Formula & Space group & Case & Method & Remark & Result \\
\hline
Hf at an W site in a-W$_{64}$B$_{20}$N$_{16}$ & - & mean over sites & r2SCAN & a learned potential made the glass & q$_{Bader}$(Hf) 1.58 e; atomic volume of Hf from Bader analysis 11.8 Å^3; Hf magmom 0 μ_B; shortest Hf–X distance (X = any atom) 2.14 Å \\
(Ga2Al)≡N• dangling bond near the Si$_3$N$_4$/polar Al$_{0.25}$Ga$_{0.75}$N interfaces & - & 0.8 Å into the Al0.25Ga0.75N from interface 2, the N face, (000-1), of Al0.25Ga0.75N against Si3N4, total charge 0, reaction: N-H + H′2 → N-H′ + HH′ & r2SCAN & one path at one site in one model; more than one step, with one saddle converged; not checked against measurements & TS energy vs. isolated neutral passivated site + H$_2$(g) 1.92 eV \\
α-Al$_2$O$_3$ & - & defect pair of O-site N and Al-site Mg, charge 0, spin 1, about C1 symmetry, nucleus: Al with 5 O at 1.84 to 1.97 Å and 1 N at 1.91 Å, 1.91 Å from the atom with the most spin & DD-PBE0 on HSE06 geometries & - & e²qQ/h of ²⁷Al -3.82 MHz; Voronoi atomic spin population ρ -0.003 electrons \\
adsorbed Si$_3$H$_8$ splitting into adsorbed SiH$_3$SiH$_2$ and adsorbed SiH$_3$ on the Si-terminated (111) facet of CoSi$_2$, precovered with 6.3 CH$_2$CHCH$_2$ nm⁻² & - & 1.12 nm² cell & harmonic transition-state theory on RPBE//rev-vdW-DF2 & the surface itself rearranges; the search may have missed a lower arrangement of the layer; no saddle, and the path may rise further & log10(s$_r$) at 300 °C, with s$_r$ the reactive sticking coefficient without blocking by the layer -29.8 \\
vacancy-compensated Sr-doped Pca2₁ Hf$_{0.5}$Zr$_{0.5}$O$_2$, Sr on 3.12% of cation sites and vacancies on 1.56% of O sites & - & (111) film at -2% biaxial strain, one quasi-random Zr16Hf15SrO63 cell, uniform polarization reversal with the polar and spacer layers swapping roles & r²SCAN+rVV10 & this method missed its lab check; real films switch at far lower fields & intrinsic coercive field from the maximum slope of the switching path, forward 9.3 MV/cm; ideal coercive field from the steepest point of the switching energy profile, backward 5.4 MV/cm \\
monoclinic HfO$_2$ & P2$_1$/c, No. 14 & defect pair of the H interstitial and Hf-site Nb, net spin 1 μB at charge -1 and 2 μB at charge -2, in a metastable form at charge -1 & HISS & the pair isn't bound at some charges; the host also self-traps holes; such values missed their lab check & photon energy of vertical emission on hole capture at charge -2, if radiative 4.19 eV; Franck-Condon photoionization energy for hole release from charge -1 6.32 eV \\
amorphous SiO$_2$ surface bearing 1.4 free OH groups per square nanometer & - & etch step (*O)SiF3 + H2O(g) → *OH + SiF3(OH)(g) (H2O breaking the last Si-O back bond; once the site has reacted with 2 HF), at the Si that starts bonded to F at 1.56, F at 1.57, F at 1.58 and O at 1.59 Å, whose 1.59 Å bond breaks, 1.45 nm² cell & r²SCAN+rVV10 & not checked against measurements; one patch of a glass that a learned potential made; one site of one small amorphous model; the surface is metastable, as it has a lower form & adsorption energy ΔE$_{ads}$ of the unreacted species (more negative = more strongly bound) -0.63 eV; relative energy of the separated products (separated reactants = 0) 0.43 eV; reaction energy from separated reactants to adsorbed products -0.47 eV; desorption energy of the gas-phase product 0.90 eV \\
La$_2$Si$_2$O$_7$ in the amorphous state & - & reaction La-O + NH3 → La-NH2 + H-O of one molecule with one La-O bond, lowest found in a search over such bonds & PBE0-D3(BJ) on r²SCAN+rVV10 geometries & the same calculation in r2SCAN+rVV10 missed its lab check on reaction energies; a learned potential made the glass; the search is unsure in glasses with a metal; the attacked bond doesn't fully break & reaction energy ΔE referenced to the isolated molecule and the bare glass, negative if favorable -0.46 eV \\
diamond cubic Si & Fd$\bar{3}$m, No. 227 & defect pair of S on a lattice site and Pt on a lattice site, in its lowest form at each charge & r2SCAN & the spin is unsure & minimum principal component of the elastic dipole tensor for q = 0 (positive = expansive) -5.6 eV; intermediate eigenvalue of the elastic dipole tensor in charge state 0 (positive for lattice expansion) -5.6 eV; largest principal value of the elastic dipole tensor in charge state 0 (positive for lattice expansion) 3.4 eV \\
crystalline GaP (F-43m) containing 6.25 Be_Ga impurities per hundred Ga sites (1.5×10²¹ cm⁻³) & - & periodic array of neutral dopants, at the undoped r2SCAN lattice, no spin-orbit coupling & LAK on r²SCAN geometries & the same calculation in HSE06 missed its lab check & calculated doping-induced band gap change between the host-like band edges 0.005 eV \\
oxygen vacancy in amorphous Sn–Zn–O (Sn:Zn = 2:1) & - & mean over 3 sites with 2 Sn + 1 Zn around the O site & HSE06 & a learned potential made the glass; not checked against measurements; the RPA puts such levels lower in energy; some of its traps are shallow in r2SCAN, and may ionise in a larger cell & E$_{CBM}$ - E(2+/0) -0.64 eV; position of the +2/0 charge-state transition below the conduction band bottom, once each charge state has taken any downhill hop -0.81 eV \\
the reaction Si3H8* + Br* → SiH3SiH2SiH2* + HBr* on Sc/Si-terminated ScSi(010) (axes c < a < b) & - & - & harmonic transition-state theory on rev-vdW-DF2 & this method missed its lab check on barriers; no saddle, and the path may rise further & 200 °C forward rate constant per site at unit coverages, log10(k/s⁻¹) -16.0; 300 °C forward rate constant per site at unit coverages, log10(k/s⁻¹) -10.5; 400 °C forward rate constant per site at unit coverages, log10(k/s⁻¹) -6.7 \\
transfer of one O atom from adsorbed cyclo[CH(O)CHCHCHCHCH] to the Rh(100) surface to leave adsorbed C$_6$H$_6$ & - & - & rev-vdW-DF2 & - & O-C separation at the saddle point for the dissociating bond 1.89 Å; TS imaginary mode frequency with a frozen slab (absolute value) 425 cm⁻¹; net charge on the adsorbate at the saddle point (Bader partitioning) -0.72 e; zero-point energy correction to the forward activation energy -0.04 eV \\
amorphous mixed oxide of indium, gallium and zinc in the atomic proportions 3:1:1 & - & O atom (bonded to 1 In and 2 Ga at 1.88 to 2.15 Å), defect-free, quenched sample 6 & r2SCAN & such values missed their lab check; a learned potential made the glass; the sign means little, as η is near 1 & C_Q(¹⁷O) 4.73 MHz; electric field gradient asymmetry parameter 0.98 \\
ordered Mg$_{0.5}$Zn$_{0.5}$O & Pmc2$_1$, No. 26 & Mg-site B, an ordered alloy & HSE06 & - & nearest-neighbor B-O distance (charge state +1) 1.53 Å; boron displacement from the lattice site in the +1 charge state 0.04 Å \\
near-interface V_Ge in a SiO$_2$/Si$_{0.75}$Ge$_{0.25}$(110) stack (Si$_{0.75}$Ge$_{0.25}$ strained to the Si lattice) & - & 6.8 Å into the Si0.75Ge0.25 from interface 1, at a site bonded to 1 Ge + 3 Si & HSE06 & one site in one model & net spin polarization N↑ − N↓ in charge state -2 0.00 μ_B; d(Si–Si), shortest across the vacancy in the -2 charge state 2.59 Å \\
SiI$_3$N(CH$_3$)$_2$* → N(CH$_3$)$_2$* + SiI$_3$* on Si-terminated Mo$_5$Si$_3$(110) & - & - & r²SCAN+rVV10//rev-vdW-DF2 & the same calculation in rev-vdW-DF2 missed its lab check; the path may rise further; only an estimate, as no saddle converged & activation barrier relative to the adsorbed reactant 0.03 eV; apparent activation barrier, referenced to the gas-phase reactant -1.02 eV \\
vacancy-compensated Ba-doped Pca2₁ HfO$_2$, Ba on 6.25% of cation sites and vacancies on 3.12% of O sites & - & (111) film at 0% biaxial strain, one quasi-random Hf30Ba2O62 cell, uniform polarization reversal with oxygen crossing the cation planes, through Pbcm & HSE06 on r²SCAN+rVV10 geometries & not checked against measurements & ferroelectric switching barrier 157.8 meV per formula unit \\
6-atom Mg nanocluster on ML h-BN & - & unreacted with the surface & RPA@PBEsol//r²SCAN+rVV10 & a larger cell may hold a lower, longer shape; not checked against measurements; its convergence wasn't tested & energy of the heaped or upright form relative to the flat-lying form -0.34 eV \\
gaseous InMe(OSiH3) & - & name: methyl(siloxo)indium & binary-encounter-Bethe (BEB) theory on Hartree-Fock orbitals with an ωB97M-V threshold & this method missed its lab check & total electron ionization (EI) cross-section maximum 12.4 Å² \\
titanium aluminum nitride (Ti$_2$AlN) & P6$_3$/mmc, No. 194 & F trapped at a vacancy of Ti, F next to 1 Al and 2 Ti & r²SCAN+rVV10 on rescaled r²SCAN geometries & not checked against measurements & vacancy trapping energy of interstitial fluorine neglecting zero-point energy (positive when trapping is favorable) 1.00 eV; zero-point-corrected vacancy binding energy E$_{bind}$ of interstitial F (ZPE from r2SCAN, positive when binding is favorable) 0.97 eV \\
1T-HfS$_2$ & P$\bar{3}$m1, No. 164 & S-site Si, in the growth that favours it most, with chemical potentials relative to the elements of -0.34 eV for Si and -1.85 eV for S & r²SCAN+rVV10 with HSE06 band edges & not checked against measurements & defect formation energy at the valence band maximum (q = 0) 3.60 eV; defect formation energy at the valence band maximum (q = -1) 5.03 eV; defect formation energy at the valence band maximum (q = -2) 6.63 eV \\
tantalum nitride (TaN) & P$\bar{6}$2m, No. 189 & dissolved V, rich limits set by the pure elements or spontaneous vacancies, ignoring other compounds & PBEsol on r²SCAN geometries & not checked against measurements; may not be converged with the cell's size; this route is in doubt & equilibrium E$_a$ for interstitial diffusion from the ground-state site, Ta-rich 8.48 eV; equilibrium E$_a$ for interstitial diffusion from the ground-state site, N-rich 11.16 eV \\
aqueous [Ge(C3H2O4)2(OH)2]²⁻ & - & octahedral, singlet, ligand bound by 4 carboxyl O; ligand, in any protonation state: malonate & ωB97M-V/SMD//B3LYP-D4 with no outer waters & - & highest occupied molecular orbital (HOMO) energy -9.993 eV; energy of the lowest unoccupied molecular orbital (which may be diffuse) 0.827 eV; implicit solvation energy -725.3 kJ/mol; μ (center-of-mass origin) 6.71 D \\
molybdenum nitride (MoN) & Pnma, No. 62 & Br trapped at a vacancy of Mo, Br next to 5 Mo and 6 N, host N displaced off the lattice sites & RPBE on rescaled r²SCAN geometries & not checked against measurements; the small cell strains the interstitial, raising its energy; the small cell strains the trapped impurity, raising its energy & vacancy trapping energy of interstitial bromine neglecting zero-point energy (positive when trapping is favorable) 2.33 eV; zero-point-corrected vacancy binding energy E$_{bind}$ of interstitial Br (ZPE from r2SCAN, positive when binding is favorable) 2.34 eV \\
Zn-W co-doped wurtzite GaN with 37.5% Zn and 12.5% W on the cation sites & - & stress-free, one quasi-random Ga24Zn18W6N48 cell & r²SCAN+rVV10 & - & average effective coordination number of N 3.7; mean bond distance of N to its bonded neighbours 1.951 Å \\
transition state of the gas-phase abstraction Rh(EtCp)(CO)2 + CH3 → Rh(cyclo[C(CHCH3)CHCHCHCH])(CO)2 + CH4 & - & doublet path & ωB97X-D3(BJ) & - & length of the C-H bond being cleaved 1.27 Å; Mayer bond order of the breaking C–H bond 0.56; length of the forming C–H bond 1.43 Å; Mayer's bond order for the nascent carbon-hydrogen bond 0.48 \\
H at an interstitial site in amorphous In-Sn-Zn oxide (In:Sn:Zn = 1:1:1 at. ratio) & - & mean over samples & DD-PBE0 + transition-state theory with r²SCAN prefactors & a learned potential made the glass; the activation energy is too high, to judge by measurements on In-Ga-Zn oxides & E$_a$ from an Arrhenius fit of the defect diffusivity over 100–400 °C, charge state +1 1.32 eV \\
Ru(EtCp)2 adsorbed on Al-terminated RuAl(100) precovered with 6.2 CH3 per nm² & - & 1.61 nm² cell & RPBE//rev-vdW-DF2 & the same calculation in rev-vdW-DF2 missed its lab check on clean surfaces & adsorption energy E$_{ads}$ (negative = bound) 1.28 eV \\
pristine β-Si$_3$N$_4$(0001) & - & C atom (bonded to 3 H and N; one of 8 alike) of intact adsorbed Zr(NMe2)4, coverage 0.67 per nm² & r²SCAN+rVV10 & the surface is metastable, as it has a lower form; partly dissociated, with a bond stretched by over 18% & smallest bond length d(C–H) 1.08 Å; max. C-H bond distance 1.10 Å; bond distance R(C–N) 1.45 Å; Δz above the uppermost heavy atom of the adsorbate-free surface 4.2 Å \\
3R-MoS$_2$ & R3m, No. 160 & K interstitial & r²SCAN+rVV10 with HSE06 band edges & a lower state may be missing & max. stable charge state q 1 e; minimum stable charge state 0.00 e \\
the aqueous cleavage of the Al-P bond of AlCl2(H2O)-PH2 (a cluster model of AlP) by HBr & - & 3 further explicit waters, etchant at 1 mol/L, its parts already together, a path on which the metal first binds the new group & r²SCAN-D4/SMD//B3LYP-D4 & this method missed its lab check; includes the metal's uptake of water; the metal may hold too few waters & relative Gibbs energy of the pre-reactive complex (25 °C, separated reactants as zero) 4.2 kJ/mol; G$_{rel}$ of the first TS (H transfer) at 25 °C, referenced to the free reactants 14.7 kJ/mol; ΔG(INT1) relative to the separated reactants, bond intact and no new ligand but water on the metal, 25 °C -86.4 kJ/mol; Gibbs energy of the Al–Br bond-forming transition state (TS2) at 25 °C measured from the reactants at infinite separation -39.7 kJ/mol; ΔG of the second intermediate vs. separated reactants (bond intact, new ligand other than H2O on the metal, 25 °C) -56.0 kJ/mol; TS3 free energy vs. free reactants (Al-P bond rupture, 25 °C) -50.0 kJ/mol \\